## dissociation step O2(a) → 2 O(a) over Rh(111) with an adlayer of 9.9 CO per nm², A = 1.01 nm²
optB88-vdW//rev-vdW-DF2 results
remark: not checked against measurements
reaction energy for separately adsorbed reactants and products: -2.30 eV

## surface reaction Al(CH3)2ClI* → Al(CH3)ClI* + CH3* on θ-phase CuAl2(101) (Al/Cu termination)
r²SCAN+rVV10//rev-vdW-DF2 results
remark: this method puts whole depositions too far uphill
reaction energy for separately adsorbed reactants and products: -0.52 eV

## SiH2SiH2* → 2 SiH2* on Si/Ti-terminated Ti5Si3(0001)
RPBE//rev-vdW-DF2 results
remark: not checked against measurements; the program warned about an electronic state
reaction energy for separately adsorbed reactants and products: -0.36 eV

## amorphous SiO2 with 4.1 OH/nm², reaction O-H* + O-TiBr3* → (O)2TiBr2* + HBr (later ligand exchange; following O-H* + TiBr4 → O-TiBr3* + HBr; the grafted Ti is bonded to one O and one OH of the surface), surface supercell of 1.45 nm²
ωB97M-V//r²SCAN+rVV10 results
remark: not checked against measurements; one patch of a glass that a learned potential made
E_rxn to fully separated products: 0.49 eV
ΔE(ads. products), pre-desorption reaction energy: 0.21 eV
E_des of the gaseous product: 0.28 eV

## reaction Mo(N(CH3)2)4* + H* → Mo(N(CH3)2)3* + HN(CH3)2* on Si-terminated tetragonal MoSi2(112)
RPBE//rev-vdW-DF2 results
remark: this method puts whole depositions too far uphill
reaction energy for separately adsorbed reactants and products: -2.31 eV

## decomposition of surface-bound H2O2 to surface-bound OOH and H on Ir(111) with 7.8 coadsorbed CO per nm², A = 1.03 nm²
RPBE//rev-vdW-DF2 results
remark: not checked against measurements; the layer rearranges into a higher form than its reference, and a lower one may exist; an adsorbed state may be short-lived
reaction energy for separately adsorbed reactants and products: 0.32 eV

## reaction AlH(MeCp)* → AlH* + (MeCp)* on Al-terminated D023-ZrAl3(110)
optB88-vdW//rev-vdW-DF2 results
remark: this method puts whole depositions too far uphill
reaction energy for separately adsorbed reactants and products: 0.23 eV

## C2H6* dissociation to 2 CH3* on the Al termination of Ni2Al3(10-11)
RPBE//rev-vdW-DF2 results
remark: not checked against measurements
reaction energy for separately adsorbed reactants and products: -0.70 eV